Calculated properties

## tetragonal VTiTaO6 (P42nm), neutral Ti_V center, relative to the pure elements, supercell of 36 atoms
r²SCAN results
E_form: -1.61 eV

## orthorhombic CaB4O7 (Pmn21), Sb_Ca center, sublattice concentration 1/4
r²SCAN results
substitution energy E_sub: 7.97 eV

## tetragonal Mg2Rh2Al (P4/mbm), Cd_Mg center, sublattice concentration 1/12
r2SCAN+rVV10 results
mean density of states in a window of roughly ±0.4 eV centred on EF: 0.249 states/eV per atom

## tetragonal SrPd2GeP (I4mm)
HSE results
mean density of states in a window of roughly ±0.4 eV centred on EF: 0.342 states/eV per atom

## Y2NiSi2 (C2/m)
HSE results
mean density of states in a window of roughly ±0.2 eV centred on EF: 0.570 states/eV per atom

## hexagonal SrMg5 (P6/mmm), Ba_Sr center, sublattice concentration 1/12
TM results
mean density of states in a window of roughly ±0.4 eV centred on EF: 0.598 states/eV per atom

## Fr2PoCl4Br2 (I4/mmm)
HSE results
formation energy: -1.37 eV atom⁻¹

## monoclinic LaTaN2O (P21/m), (010)-oriented surface, film thickness 7.8 Å
TM results
remark: doubtful: it includes the strain energy of another functional's geometry
surface formation energy: 1.07 J m⁻²

## BaSrCl4 (R-3m), (11-20) surface, 5.0 Å film
HSE results
calculated band gap Eg: 6.11 eV

## orthorhombic ZrAgAl (Cmcm), (010)-oriented surface, film thickness 8.0 Å
HSE results
vacuum work function: 4.45 eV

## trigonal Ru2Cu7Al3 (P3m1), neutral V_Cu center (next to 4 Al, 7 Cu and 3 Ru), relative to the pure elements, supercell of 36 atoms
PET-OMat-S (machine-learned potential) results
E_form: 0.41 eV

## trigonal La2Pt3NiIn2 (P3m1), neutral In_Ni center, relative to the pure elements, supercell of 32 atoms
GGA-PBEsol results
remark: doubtful
E_form: 0.09 eV